{"formula": "Ba2AgO4", "sg": "I4/mmm", "case": "(001) surface, 19.3 Å film", "xc": "HSE12s", "DOS near EF (about ±0.2 eV) [states/eV per atom]": 0.060}
{"formula": "RhNiCuGa", "case": "(110) slab, about 8 Å thick", "xc": "DFT (LDA)", "remark": "doubtful", "DOS near EF (about ±0.2 eV) [states/eV per atom]": 0.741}
{"formula": "Ti2TaCu6", "sg": "P6/mmm, #191", "xc": "DFT (LDA)", "DOS near EF (about ±0.2 eV) [states/eV per atom]": 0.515}
{"formula": "Ir2PtNiAl4", "sg": "P4mm, #99", "case": "(110) slab, 8.3 Å film", "xc": "r2SCAN+rVV10", "remark": "doubtful", "DOS near EF (about ±0.2 eV) [states/eV per atom]": 0.397}
{"formula": "Co2C", "sg": "Pnnm, #58", "xc": "DFT (LDA)", "DOS near EF (about ±0.2 eV) [states/eV per atom]": 0.934}
{"formula": "Ru3RhAl4", "sg": "P4/mmm, #123", "case": "(110) slab, 10.5 Å film", "xc": "DFT (r2SCAN)", "DOS near EF (about ±0.2 eV) [states/eV per atom]": 0.733}
{"formula": "Cu3Sn", "sg": "Pm-3m, #221", "case": "(111) slab, 8.8 Å film", "xc": "DFT (PBEsol)", "DOS near EF (about ±0.2 eV) [states/eV per atom]": 0.437}
{"formula": "RuRh2Pt", "sg": "I4/mmm, #139", "case": "(100) slab, 5.7 Å film", "xc": "r2SCAN+SOC", "DOS near EF (about ±0.2 eV) [states/eV per atom]": 1.345}
{"formula": "W2Pt4Ni3", "case": "(100) slab, about 8 Å thick (on the ordered crystal's own axes)", "xc": "HSE03", "DOS near EF (about ±0.2 eV) [states/eV per atom]": 0.531}
{"formula": "Co2PtNi3", "sg": "Amm2, #38", "case": "(010) slab, 5.1 Å film", "xc": "optPBE-vdW", "DOS near EF (about ±0.2 eV) [states/eV per atom]": 1.512, "spin polarization ratio near the Fermi energy [%]": -78.64, "maximum atom-resolved spin moment [μB]": 1.955}
{"formula": "TiNiGe2", "sg": "P4/nmm, #129", "case": "(100) slab, 7.4 Å film", "xc": "DFT (r2SCAN)", "DOS near EF (about ±0.2 eV) [states/eV per atom]": 0.776}
{"formula": "Rh4Ni", "sg": "R-3m, #166", "xc": "DFT (PBEsol)", "DOS near EF (about ±0.2 eV) [states/eV per atom]": 1.452, "spin polarization ratio near the Fermi energy [%]": -12.26, "G_VRH [GPa]": 156.0, "modulus of elasticity (Hill average) [GPa]": 394.4, "elastic modulus C11 [GPa]": 519.0, "elastic modulus C12 [GPa]": 179.4}
{"formula": "Pd3Ag4", "sg": "Immm, #71", "xc": "DFT (LDA)", "DOS near EF (about ±0.2 eV) [states/eV per atom]": 0.374}
{"formula": "Y3PdAg2", "sg": "P4/mmm, #123", "case": "(110) slab, 10.0 Å film", "xc": "HSEsol", "DOS near EF (about ±0.2 eV) [states/eV per atom]": 0.666}
{"formula": "Cu6Zn", "sg": "R-3, #148", "case": "(10-11) slab, 12.7 Å film", "xc": "BEEF-vdW", "DOS near EF (about ±0.2 eV) [states/eV per atom]": 0.301}
{"formula": "Mg2Zr2Ti", "sg": "I4/mmm, #139", "case": "(110) slab, 8.5 Å film", "xc": "hybrid DFT (HSE06)", "DOS near EF (about ±0.2 eV) [states/eV per atom]": 0.742}
{"formula": "CaInN", "case": "(100) slab, about 11 Å thick (on the ordered crystal's own axes), with Tl for the outermost In", "xc": "hybrid DFT (HSE06)", "DOS near EF (about ±0.2 eV) [states/eV per atom]": 0.128}
{"formula": "BaRhAg2In4", "sg": "R-3m, #166", "case": "(11-20) slab, 4.6 Å film", "xc": "DFT (PBEsol)", "DOS near EF (about ±0.2 eV) [states/eV per atom]": 0.730}
{"formula": "WReS4", "sg": "Pmmn", "case": "sheet, 2 layers", "xc": "r2SCAN+rVV10", "DOS near EF (about ±0.2 eV) [states/eV per atom]": 0.449}
{"formula": "CrAl3", "sg": "P63/mmc, #194", "case": "(0001) slab, 4.5 Å film", "xc": "TM", "DOS near EF (about ±0.2 eV) [states/eV per atom]": 0.674, "spin polarization ratio near the Fermi energy [%]": -31.05, "maximum atom-resolved spin moment [μB]": 3.040}
{"formula": "Ti2Nb5Mo", "sg": "I4/mmm, #139", "xc": "DFT (PBEsol)", "DOS near EF (about ±0.2 eV) [states/eV per atom]": 1.563}
{"formula": "Cu6InSn", "sg": "P-6m2, #187", "xc": "hybrid DFT (HSE06)", "DOS near EF (about ±0.2 eV) [states/eV per atom]": 0.248}
{"formula": "LaIrGe", "case": "(001) slab, about 10 Å thick (on the ordered crystal's own axes)", "xc": "MS1", "DOS near EF (about ±0.2 eV) [states/eV per atom]": 0.589}
{"formula": "NiAg2Al5", "sg": "R3m", "xc": "DFT (LDA)", "DOS near EF (about ±0.2 eV) [states/eV per atom]": 0.428}